Calculated properties

Calculations on the recoil ejection of HfBr from the surface of reconstructed bare monoclinic HfO<sub>2</sub>(001) with 0.9 nm⁻² of O sites then each taken by 2 Br (outward normal recoil on the HfBr moiety as a whole, bridging ligands shared with neighbours included, surface coordination 5 Hf-O/2 Br-Hf, Hf 1.92 Å down from the highest atom, 1.06 nm² surface cell, 0 K) with r²SCAN (remark: not checked against measurements) yield a frozen-fragment dissociation energy for loss of neutral HfBr of 21.55 eV. Calculations on the recoil ejection of H from the surface of slab of Si(100)-(2×1) with each dimer atom capped by one H and HCl subsequently added at an areal density of 3.4 nm⁻² (H atom 2.10 Å below the topmost atom, with 1 H-Si bond to the surface, recoil along the outward surface normal, 1.18 nm² cell, 0 K) with r²SCAN (remark: this method missed its lab check on differences between elements' cohesive energies) yield a frozen-geometry removal energy E<sub>rem</sub> of neutral H of 3.50 eV.